Calculated properties

| Crystal | Case | Method | Remark | Overall reaction energy, separated reactants to separated products [eV] |
|---|---|---|---|---|
| CuCl(110) | ligand transfer Cl* + Hacnac → acnac* + HCl (acnac = 4-iminopent-2-en-2-olate), which hands acnac to a top Cu atom (originally bonded to 3 Cl), 1.60 nm² cell | r2SCAN+rVV10 | not checked against measurements; the product has a lower form; the whole slab distorted, so it may not be the real surface | 1.38 |